Calculated properties

* CuHg₂BSe₂S₂ (C2), m/n superlattice, m = 1, n = 1: MACE-MPA-0+D3(BJ) (machine-learned potential) K0 64 GPa
* TiNi₂Pt₂ (P2/m), m/n superlattice, m = 1, n = 1: EAM (force field) K0 190 GPa
* SnPbBi₂O₄Cl₂ (Amm2): MACE-MPA-0 (machine-learned potential) K0 49 GPa
* Ni₂Au (P3̄m1): EAM (force field) K0 129 GPa
* L21 TaNi₂Al: DFT-HSE06 K0 208 GPa
* SrSbO₂Br (P2₁/m): MACE-MPA-0 (machine-learned potential) K0 35 GPa
* bcc molybdenum: DFT-PBEsol K0 280 GPa [measured: bulk modulus 272.5 GPa (298 K, isothermal)]
* Y₂InGaC₂O₂ (P3m1), m/n superlattice, m = 1, n = 1: DFT-PBEsol K0 145 GPa
* IrSnPb (P4/nmm), m/n superlattice, m = 1, n = 1: PET-OMAD-S (machine-learned potential) K0 100 GPa
* TaNbCo (P4/mbm), m/n superlattice, m = 1, n = 1: DFT-PBEsol K0 227 GPa
* ordered Ba₀.₅Sr₀.₅Pb₂ (P2₁/m), m/n superlattice, m = 2, n = 2: DFT-r2SCAN K0 33 GPa
* ScCoB₂ (Amm2): DFT-PBEsol K0 147 GPa
* Ba₂ScBiN₆ (P4/mmm), m/n superlattice, m = 1, n = 1: PET-MAD-S 1.6 (machine-learned potential) K0 111 GPa
* MoW (P4/nmm), 4 + 4 superlattice: DFT-PBEsol K0 302 GPa
* Ba₂Zn₄Si₃Ge (Amm2): MACE-MPA-0 (machine-learned potential) K0 56 GPa
* MoNi₃Cu₂Pd₂ (Pmm2), m/n superlattice, m = 1, n = 1: PET-OMat-S (machine-learned potential) K0 175 GPa